Simulation summary

According to SevenNet-0 (machine-learned potential), Pd2YZn (Pmma, #51) has a Voigt–Reuss–Hill shear modulus of 22.80 GPa, an E_VRH of 63.04 GPa, a ν_H of 0.383, a longitudinal acoustic velocity (polycrystalline average) of 3.875 km/s, a polycrystalline shear wave velocity of 1.690 km/s and a Θ_D (elastic) of 212.6 K.
At the SevenNet-l3i5 (machine-learned potential) level, Au4Co3IrTe8 (R-3m) (remark: without LO-TO splitting) shows a highest optical phonon frequency at Γ of 234 cm⁻¹.